Computed values

HSE06 on r2SCAN geometries gives a Ga atom (bonded to 4 O at 1.84 to 1.88 Å) in amorphous InGaZnO4 (defect-free, quenched sample 3) (remark: such values missed their lab check; a learned potential made the glass) a ⁷¹Ga quadrupolar coupling constant C_Q of -15.4 MHz.